Simulation summary

* AuCaGaMg2 in Fmm2: PET-MAD-S 1.6 (machine-learned potential) bulk modulus 56 GPa
* Hg2ZnTe3 in I-4m2: Stillinger-Weber (force field) bulk modulus 46 GPa
* CuGaSn2O6 in R3: MACE-MPA-0 (machine-learned potential) bulk modulus 150 GPa
* SSeW in Cm: rev-vdW-DF2 bulk modulus 53 GPa
* CdHgSb8Sn4Zn2 in C2: MACE-MPA-0 (machine-learned potential) bulk modulus 39 GPa
* Si2Te3 in P-31m: rVV10 bulk modulus 32 GPa
* AsNb2P7Ta2 in P1: DFT (PBEsol) bulk modulus 167 GPa
* CoMo4NiW4 in P1: EAM (force field) bulk modulus 239 GPa